Computed values

crystal, case, method, remark, result
"borosilicate glass (Si30B8O72 model, Si:B = 15:4)", "reaction B-O + NH3 → B-NH2 + H-O of one molecule with one B-O bond, at one 1.36 Å bond picked as typical, with the attacked B bonded to 3 O, and the leaving O to 1 B and 1 Si at an angle of 145° to the bond", PBE0-D3(BJ) on r2SCAN+rVV10 geometries, the same calculation in r2SCAN+rVV10 missed its lab check on reaction energies; the glass is a bond-switching model, "reaction energy (from the free gas and the empty glass, negative if favourable) 0.29 eV"
"initially bare bixbyite In2O3(111), after adsorbing 6.8 HBr per nm²", "removal of one surface atom as H2O(g), 1.78 nm² cell", r2SCAN+rVV10, "not checked against measurements; a rebuilt layer, which a real surface needn't reach; an upper bound", "removal energy (at the easiest site found, with any ligands taken from the surface) 0.56 eV"
Ir(Me-amd)(CO) adsorbed on Ir(111), "Me-amd: N,N'-dimethylacetamidinate", r2SCAN+rVV10//rev-vdW-DF2, the same calculation in rev-vdW-DF2 missed its lab check, "formation energy (against Ir(s), CH4(g), NH3(g), H2O(g) and H2(g)) 5.22 eV"
"Si(110), with one H on each top Si atom", "etch step (*Si)(*SiH)SiF2 + HF(g) + H2O(g) → (*Si)SiF3 + *SiH2 + H2O(g) (HF breaking the Si-Si chain bond, with H2O as the proton's relay; once the site has reacted with 1 HF), 1.25 nm² cell", r2SCAN+rVV10, -, length of the new Si-F bond in the product 1.62 Å; length of the new Si-H bond in the product 1.50 Å